We ran rev-vdW-DF2//r2SCAN+rVV10 on the reaction Al(C2H5)3* → Al vacancy + Al(C2H5)3(g) at a top Al atom (originally bonded to 3 O and 3 F) on fluorinated α-Al2O3 (0001) surface with an F coverage of 15.3 nm⁻² (surface unit cell of 1.37 nm²) (remark: not checked against measurements) and found that its energy required for desorption of the etch product is 0.71 eV.

We ran r2SCAN+rVV10 on the reaction Co(HCOO)2* + 2 H* (on O) → Co vacancy holding 2 H + Co(HCOO)2(g) at a top Co atom (originally bonded to 5 O) on bare CoO(100) (1.42 nm² cell) (remark: not checked against measurements; a structure isn't fully relaxed) and found that its energy required for desorption of the etch product is 3.49 eV.